Computed values

PBEsol gives Mn3CoFe6Ni6 (I4mm) (remark: doubtful: the cells may be in different spin or electronic states, so their differences needn't come from the stated change) a mixing energy relative to Mn2Fe3Ni3 and Co2Fe3Ni3 in the P4mm structure of 85.92 meV/atom.